Calculated properties

r2SCAN run on K2CeSi6O15 (space group No. 15) finished: enthalpy of formation = -3.02 eV atom⁻¹
r2SCAN run on Ni5GeSb (space group No. 123) finished: enthalpy of formation = -0.15 eV atom⁻¹
r2SCAN+rVV10 run on CsHICl (space group No. 6) finished: enthalpy of formation = -1.19 eV atom⁻¹
r2SCAN run on CsIn(SO4)2 (space group No. 147) finished: enthalpy of formation = -1.77 eV atom⁻¹
r2SCAN+rVV10 run on Fr2CrS2 (space group No. 72) finished: enthalpy of formation = -1.11 eV atom⁻¹
r2SCAN run on Ni2Pt6Zn (space group P42/mnm) finished: enthalpy of formation = -0.21 eV atom⁻¹
r2SCAN run on Y3Fe7B2 (space group R-3m) finished: enthalpy of formation = -0.13 eV atom⁻¹
r2SCAN+rVV10 run on Ce4UO8S2 (space group No. 166) finished: enthalpy of formation = -3.40 eV atom⁻¹
r2SCAN run on Sc11Fe4In9 (space group No. 65) finished: enthalpy of formation = -0.40 eV atom⁻¹
r2SCAN+rVV10 run on RbEuPSe4 (space group No. 11) finished: enthalpy of formation = -1.17 eV atom⁻¹
r2SCAN+rVV10 run on Rb3OI (space group No. 194) finished: enthalpy of formation = -1.39 eV atom⁻¹
r2SCAN+rVV10 run on Ba2SrZn2P4 (space group No. 12) finished: enthalpy of formation = -1.04 eV atom⁻¹